rev-vdW-DF2 predicts that CCHCHCHCO adsorbed on Ir(100) has a net Bader charge of the adsorbate of -0.58 e, a Δφ on adsorption at 1.19 nm² per adsorbate of -0.28 eV and a wavenumber of the stiffest harmonic adsorbate mode of 2989 cm^-1.
rev-vdW-DF2 gives atomic H on CoSi2(111), Si termination, precovered by 8.1 H per nm² (in-plane cell area 1.49 nm²) (remark: the layer has a lower arrangement that the search missed) a net Bader charge of the adsorbate of -0.42 e, a work-function difference between the surface with and without the adsorbate of 0.20 eV and a wavenumber of the stiffest harmonic adsorbate mode of 1496 cm^-1.